* Hf6SnSi (space group Pm-3, no. 200): r2SCAN volume per atom 20.5 Å^3/atom